Formula; Space group; System; Functional; Result
TiVMnCo; P4mm; -; PBEsol; "mass density 7.349 g/cm3; average nearest-neighbor distance 2.477 Å; cell parameter a 2.891 Å; cell length c 5.751 Å; Co-site bond length averaged over the 14 nearest neighbours 2.673 Å"
orthorhombic Ni₂PdPt₃Fe₂; Pmm2, No. 25; under uniaxial strain of -1.6% in the [001] direction; LDA; net spin moment 1.12 Bohr magnetons per atom